When the (100) surface of BaThO3 (Pnma) is calculated with r2SCAN, the surface energy is 1.0 J/m².

When the monoclinic La$_3$Cu$_3$BiSb$_3$(31-1) surface (C2) is calculated with r2SCAN (remark: may be polar), the surface energy is 1.0 J/m².